DFT results

Q: What does DFT-r2SCAN give for InAl3As4 (P-43m) (-1.6% uniaxial strain along [001])?
A: The elastic strain energy is 1.383 meV atom⁻¹ and the tension-positive uniaxial stress is -1.118 GPa.

Task: estimate the PET-MAD-S 1.6 (machine-learned potential) result for Mg1 Zn1 Zr1 (P4/nmm, no. 129) (+3.6% (001) biaxial strain).
Answer: elastic strain energy 10.93 meV atom⁻¹ and avg. in-plane stress (+ = tension) 2.130 GPa